Simulation summary

Calculations on an In atom (neighbours O at 2.05, 2.05, 2.09, 2.13 and 2.46 Å; nearest metal In at 3.28 Å; 4.41 Å from the defect) at interstitial H (charge 0; as H on metal; nearest metals Zn at 1.8 Å, In at 2.2 Å, In at 3.0 Å, Zn at 3.1 Å and Zn at 3.3 Å) in low-density a-InGaZnO4 model with ρ = 5.53 g·cm⁻³ with DFT (r2SCAN) (remark: a learned potential made the glass; the structure isn't a minimum in HSE06; this form is never the stable one in HSE06) yield a l = 0 component of the spin population in the atom's PAW augmentation sphere of -0.003 electrons, a p-orbital spin population in the atom's PAW sphere of -0.001 electrons and a d-projected spin population within the atomic PAW sphere of 0.004 electrons.
With HSE06 on r2SCAN geometries, we obtain for a Ga atom (neighbours O at 1.81, 1.81, 1.87 and 1.99 Å; nearest metal Zn at 2.87 Å; 5.68 Å from the defect) at an O vacancy holding one H (charge 0; as H on metal; the missing O was bonded to 1 Ga and 3 Zn; nearest metals Ga at 1.8 Å, Zn at 1.9 Å, Zn at 2.2 Å, Zn at 2.7 Å and Zn at 3.3 Å) in amorphous In-Ga-Zn oxide (In:Ga:Zn = 1:3:6) (remark: a learned potential made the glass; this form is never the stable one in HSE06) a l = 0 component of the spin population in the atom's PAW augmentation sphere of 0.005 electrons, a p-orbital spin population in the atom's PAW sphere of 0.021 electrons and a d-projected spin population within the atomic PAW sphere of 0.018 electrons.
Calculations on an O atom (neighbours Ga at 1.86 Å (which has 4 O), Ga at 1.88 Å (4 O), Zn at 1.97 Å (4 O); H at 2.27 Å; 2.27 Å from the defect) at interstitial H (charge 0; as H on metal; nearest metals Zn at 1.8 Å, Zn at 2.3 Å, Ga at 2.5 Å, Ga at 2.9 Å and Ga at 3.1 Å) in amorphous GaZnO_x (Ga/Zn = 5/1) with LAK on r2SCAN geometries (remark: a learned potential made the glass; this form is never the stable one in HSE06) yield a l = 0 component of the spin population in the atom's PAW augmentation sphere of 0.006 electrons and a p-orbital spin population in the atom's PAW sphere of 0.104 electrons.
Calculations on an H atom (neighbours Ga at 1.75 Å (which has 4 O); nearest O at 2.03 and 2.21 Å) at interstitial H (charge 0; as H on metal; nearest metals Ga at 1.8 Å, Ga at 2.2 Å, Ga at 2.6 Å, Ga at 2.8 Å and Ga at 3.4 Å) in amorphous Ga2O3 with HSE06 on r2SCAN geometries (remark: a learned potential made the glass; this form is never the stable one in HSE06) yield a l = 0 component of the spin population in the atom's PAW augmentation sphere of 0.243 electrons.
With HSE06 on r2SCAN geometries, we obtain for a Ga atom (neighbours O at 1.80, 1.86 and 1.87 Å; nearest metal Zn at 3.00 Å; 2.33 Å from the defect) with the most spin in its sphere at an O vacancy holding one H (charge 0; as H on metal; the missing O was bonded to 2 In, 1 Ga and 1 Zn; nearest metals Zn at 2.0 Å, In at 2.3 Å, In at 2.3 Å, Ga at 2.3 Å and Ga at 3.3 Å) in amorphous In-Ga-Zn oxide (In:Ga:Zn = 4:1:1) (remark: a learned potential made the glass; it may ionize in a larger cell; this form is never the stable one in HSE06) a l = 0 component of the spin population in the atom's PAW augmentation sphere of 0.053 electrons, a p-orbital spin population in the atom's PAW sphere of 0.067 electrons and a d-projected spin population within the atomic PAW sphere of 0.013 electrons.
Calculations on an O atom (neighbours In at 2.06 Å (which has 6 O), In at 2.08 Å (5 O), In at 2.09 Å (5 O); 2.51 Å from the defect) at interstitial H (charge 0; as H on metal; nearest metals Ga at 2.2 Å, Ga at 2.9 Å, In at 3.1 Å, Ga at 3.3 Å and Ga at 3.3 Å) in amorphous InGaO_x (In/Ga = 1/5) with LAK on r2SCAN geometries (remark: a learned potential made the glass; the structure isn't a minimum in HSE06; this form is never the stable one in HSE06) yield a l = 0 component of the spin population in the atom's PAW augmentation sphere of 0.003 electrons and a p-orbital spin population in the atom's PAW sphere of 0.030 electrons.
With DFT (r2SCAN), we obtain for a Zn atom (neighbours O at 1.91, 1.94 and 2.04 Å; nearest metal In at 2.79 Å; 1.73 Å from the defect) at an O vacancy (charge +1; the missing O was bonded to 2 In and 2 Zn; nearest metals Zn at 1.7 Å, In at 2.1 Å, Zn at 2.3 Å, In at 2.4 Å and In at 3.8 Å) in amorphous InGaZnO_x (In/Ga/Zn molar ratio 3/1/1) (remark: a learned potential made the glass; it may ionize in a larger cell; this form is never the stable one in HSE06) a l = 0 component of the spin population in the atom's PAW augmentation sphere of 0.037 electrons, a p-orbital spin population in the atom's PAW sphere of 0.045 electrons and a d-projected spin population within the atomic PAW sphere of 0.013 electrons.
Calculations on an In atom (neighbours O at 2.15, 2.16, 2.19, 2.20 and 2.32 Å; nearest metal In at 3.09 Å; 2.14 Å from the defect) with the most spin in its sphere at an O vacancy (charge +1; the missing O was bonded to 4 In; nearest metals In at 2.1 Å, In at 2.2 Å, In at 2.3 Å, In at 2.7 Å and Ga at 3.6 Å) in amorphous InGaO_x (In/Ga = 2/1) with LAK on r2SCAN geometries (remark: a learned potential made the glass; this form is never the stable one in HSE06) yield a l = 0 component of the spin population in the atom's PAW augmentation sphere of 0.069 electrons, a p-orbital spin population in the atom's PAW sphere of 0.065 electrons and a d-projected spin population within the atomic PAW sphere of 0.009 electrons.